DFT results

- MoH2Cp2 adsorbed on Si-terminated tetragonal MoSi2(112) precovered with 3.0 (Cp) per nm², periodic surface cell of 1.65 square nanometres: rev-vdW-DF2 (remark: this method missed its lab check on clean surfaces; the search may have missed a lower arrangement of the layer) adsorption energy (negative if bound) -0.90 eV
- Si(OEt)4 adsorbed on hydroxylated rutile SnO2(110), with 4.7 terminal OH and 4.7 bridging OH per nm², coverage 0.78 per nm², intact: r²SCAN+rVV10 (remark: not checked against measurements; depends on the slab's thickness) adsorption energy (negative if bound) -0.95 eV
- HI adsorbed on F-precovered Mo(110) with 10.7 F atoms per nm², periodic surface cell of 1.12 square nanometres: rev-vdW-DF2 (remark: this method missed its lab check on clean surfaces; an adsorbed state may be short-lived; the layer has a lower arrangement that the search missed) adsorption energy (negative if bound) -0.58 eV, change in adsorption energy from the clean surface (positive if weaker) 0.33 eV
- SiH3Cl adsorbed on Si-terminated MnP-type RhSi(011) (axes b < a < c) precovered with 4.4 PF3 per nm², periodic surface cell of 1.58 square nanometres: r²SCAN+rVV10//rev-vdW-DF2 (remark: the same calculation in rev-vdW-DF2 missed its lab check on clean surfaces; an adsorbed state may be short-lived) adsorption energy (negative if bound) -0.33 eV
- SiH3(NiPr2) on the fluorinated anatase TiO2(101) surface, terminal F 5.2 nm⁻², bridging F 5.2 nm⁻², molecularly adsorbed at 0.86 per nm²: HSE06-D3//r²SCAN+rVV10 (remark: not checked against measurements; the program warned about an electronic state; the gap nearly closes, so it's sensitive to the cell and method) adsorption energy (negative if bound) -0.62 eV
- SiH2Cl2 on Si-terminated IrSi(011) (cell axes b < a < c) pre-covered with 19.1 Ir/nm², periodic surface cell of 1.57 square nanometres: r²SCAN+rVV10//rev-vdW-DF2 (remark: the same calculation in rev-vdW-DF2 missed its lab check on clean surfaces; the surface itself rearranges; it may split as it lands) adsorption energy (negative if bound) -0.89 eV
- WCl5/fluorinated m-ZrO2(-111) (18.0 F nm⁻²), molecularly adsorbed at 0.75 per nm²: RPBE-D3//r²SCAN+rVV10 (remark: not checked against measurements; the surface is metastable, as it has a lower form; a bond of the surface opens) adsorption energy (negative if bound) -0.40 eV
- SnCl4 on H-terminated Si(111), all top-layer Si dangling bonds capped by H, molecularly adsorbed at 0.87 per nm²: r²SCAN+rVV10 (remark: not checked against measurements) adsorption energy (negative if bound) -0.31 eV
- HBr adsorption on fluorinated bixbyite In2O3(111), F coverage 10.1 nm⁻², molecularly adsorbed at 0.56 per nm²: HSE06-D3//r²SCAN+rVV10 (remark: not checked against measurements; one of several forms of this termination; at best metastable, as a reacted form is lower in r2SCAN+rVV10) adsorption energy (negative if bound) -0.57 eV
- atomic Cl adsorbed on Ni/Si-terminated NiSi(111) precovered with 5.2 CH3 per nm², 1.16 nm² cell: optB88-vdW//rev-vdW-DF2 (remark: the same calculation in rev-vdW-DF2 missed its lab check on clean surfaces) adsorption energy (negative if bound) -3.09 eV, change in adsorption energy from the clean surface (positive if weaker) 0.73 eV
- Al(N(CH3)2)3 adsorbed on Al-terminated θ-CuAl2(001) precovered with 15.9 Al per nm², periodic surface cell of 1.83 square nanometres: r²SCAN+rVV10//rev-vdW-DF2 (remark: the same calculation in rev-vdW-DF2 missed its lab check on clean surfaces; an adsorbed state may be short-lived) adsorption energy (negative if bound) -2.84 eV, change in adsorption energy from the clean surface (positive if weaker) 0.08 eV
- SiF3CH3 adsorbed on the Si-terminated Mo5Si3(110) surface: rev-vdW-DF2 (remark: this method missed its lab check) adsorption energy (negative if bound) -0.31 eV, formation energy (against CH4(g), SiH4(g), HF(g) and H2(g)) -4.17 eV